Ni6In2BiSb (Pmm2) by DFT-PBE -> heat of formation 0.11 eV/atom
(010) orthorhombic PtSi surface (Pnma, no. 62), 5.4 Å slab by DFT (LDA) -> near-Fermi-level density of states (DOS, window half-width ≈ 0.2 eV) 0.405 states/eV per atom
YSc₂InN₄ (C2/m, no. 12), neutral V_N (next to 2 In, 3 Sc and 1 Y), 32-site supercell by DFT-PBE -> average nearest-neighbor outward relaxation at the defect site 0.062 Å, largest displacement of a host atom 0.164 Å
W₂Cr₂CN (P4mm, no. 99), neutral V_W (next to 4 C and 1 N), 24-atom cell, μi = μi(pure element) by MACE-MPA-0 (machine-learned potential) -> defect formation energy 1.77 eV
Sc₂GaAlO₆ (R3, no. 146), Zn_Ga, substituted fraction x = 1/4 by DFT-r2SCAN -> computed largest spacing between adjacent energy levels near the Fermi level 4.531 eV, computed occupied-unoccupied gap 0.000 eV
(110) inverse Heusler Mn₂CoSi surface, 7.9 Å slab by DFT-r2SCAN (remark: doubtful) -> work function Φ 4.61 eV
RuNiAl₂ (Fm3̄m, no. 225), Mn_Ni, substituted fraction x = 1/8 by rev-vdW-DF2 (remark: doubtful: it includes the strain energy of another functional's geometry) -> substitution energy 0.75 eV
Ga3AsP2 (Cmc21), (100) surface, 5.8 Å film by HSE06@PBE -> ionization potential (IP) 5.93 eV
KO₃Cl phase II (R3m, no. 160), Ba_K, substituted fraction x = 1/7 by DFT-PBEsol -> substitution energy 0.28 eV
In₇Sb₇S₇P₂Te₁₂ (P1, no. 1), dopants close together by r2SCAN+D3(BJ) (remark: doubtful: the cells may differ in a second way, such as a distortion that only some of them made, so their differences needn't come from the stated change) -> E_int of the pair (< 0 for attraction) 0.423 eV
Ni₆InAs (P4/mmm, no. 123), neutral In_As, 32-site supercell by DFT-PBE -> near-Fermi-level density of states (DOS, window half-width ≈ 0.4 eV) 0.794 states/eV per atom, largest on-site spin moment 0.091 Bohr magnetons
(100) MnFeCo surface (I4mm, no. 107), 4.2 Å slab by DFT-PBEsol -> net magnetic moment μ 2.48 Bohr magnetons per atom
BiSi2NbO8 (I-4m2), P substituting for O (2-fold site), 1 in 24 by LAK (remark: doubtful: it includes the strain energy of another functional's geometry) -> substitution energy 6.83 eV
CsGaS₂-mC16 (C2/c, no. 15) by rev-vdW-DF2 -> directional harmonic mean hole mass ⟨1/mh*⟩⁻¹ 2.147 m0
AgCu₃O₂, thin film exposing the (0001) face, about 12 Å thick, orientation given in the ordered crystal's axes, with selenium in place of the outermost oxygen by DFT-PBE (remark: doubtful) -> out-of-plane distance between the outermost atoms 12.54 Å
NaBiSe₂ (Fd3̄m, no. 227) by DFT-PBEsol (remark: doubtful: it includes the strain energy of another functional's geometry) -> heat of formation -0.71 eV/atom